DFT results

crystal, space group, functional, C_abs/V of a small sphere in water (400–700 nm) [μm²/μm³], C_abs/V of a small sphere in water (700–1350 nm) [μm²/μm³]
AgFeGa2Rh4, P4/mmm, DFT-r2SCAN, 13, 4.2
Al3Ge2Hf3Ru, P-62m, DFT-r2SCAN, 9.9, 4.6
GaIn4Sr2Zn3, P-4m2, DFT-r2SCAN, 13, 6.2
Al12Re, Im-3, DFT-r2SCAN, 7.3, 2.2
Mg3NiPt2, Cmmm, DFT-r2SCAN, 18, 4.8
ordered PtTe0.5Se0.5, R3m, r2SCAN+rVV10, 17, 6.4
Ni4Al3Ge, R3, DFT-r2SCAN, 13, 5.1
BaAlGe3, Fmm2, DFT-r2SCAN, 11, 4.7
Nb4O3Zr9, P63/mmc, DFT-r2SCAN, 13, 4.0
BNNiY, P4/nmm, DFT-r2SCAN, 20, 14
B12Ba2H12, Fm-3, DFT-r2SCAN, 11, 24
AgCuZr4, P4/mmm, DFT-r2SCAN, 13, 4.4
Ni3PtN, Pm-3m, DFT-r2SCAN, 20, 5.2
MgPd5Au6, Cmmm, DFT-r2SCAN, 20, 5.3
CuNbPtZn, F-43m, DFT-r2SCAN, 14, 2.1
Au4Mg3, R-3, DFT-r2SCAN, 12, 2.2
Ru4SnTi3, Pmmm, DFT-r2SCAN, 6.7, 2.0
BaLaRh4, F-43m, DFT-r2SCAN, 15, 4.0
Al3CeNi2, P6/mmm, DFT-r2SCAN, 15, 6.7
AuGaPdTi, F-43m, DFT-r2SCAN, 12, 7.3
Rh3SbZn3, R-3m, DFT-r2SCAN, 23, 4.3
D03 Ta3W, -, DFT-r2SCAN, 15, 6.1
SnGe4Se5, C2/m, DFT-r2SCAN, 6.8, 1.5
Cu2Y2Zn, P4/mbm, DFT-r2SCAN, 23, 5.4
Rh3Si, Pnma, DFT-r2SCAN, 11, 3.5
Co5LaP2, Immm, DFT-r2SCAN, 18, 4.4
D019 Fe3Ga, -, DFT-r2SCAN, 15, 4.7
MgSr2, P4/mmm, DFT-r2SCAN, 49, 7.2
Rh2YZn3, Cmcm, DFT-r2SCAN, 21, 5.5
AgNiSr2, Amm2, DFT-r2SCAN, 25, 7.8
Br2Pu, P-3m1, r2SCAN+rVV10, 11, 16
PdPtTc6, P-6m2, DFT-r2SCAN, 5.4, 2.6